pristine Mo(110), one impact of a neutral 25 eV Ar atom, perpendicular incidence, nominal impact point 0.1 Å from the midpoint of the top layer's widest interatomic gap, incidence axis 1.56 and 1.72 Å from Mo atoms in that layer, Ts = 0 K, depth zero at the host's topmost atom and increasing into the bulk; r2SCAN molecular dynamics (remark: one trajectory, not a mean); gain in potential energy (at 48.8 fs) 11.66 eV; gain in potential energy (at 116.5 fs) 16.29 eV; gain in potential energy (at 137.1 fs) 17.40 eV; gain in potential energy (at 156.3 fs) 15.78 eV; gain in potential energy (at 193.9 fs) 13.15 eV; gain in potential energy (at 234 fs) 9.68 eV
Si(100)-(2×1), with one F on each dimer atom, one impact of a neutral 25 eV Ar atom, incident along the normal, aimed at a point 0.1 Å from the highest Si atom, on a line that passes 0.59 Å from F 1.5 Å above the top and 0.10 Å from Si at the top, slab at 0 K, depths below the host's highest atom, negative above it; r2SCAN molecular dynamics (remark: one trajectory, not a mean); gain in potential energy (at 1.2 fs) -0.01 eV; gain in potential energy (at 7.1 fs) 0.13 eV; gain in potential energy (at 13.1 fs) 1.79 eV; gain in potential energy (at 19.7 fs) 8.15 eV; gain in potential energy (at 21.3 fs) 8.54 eV; gain in potential energy (at 30.3 fs) 2.40 eV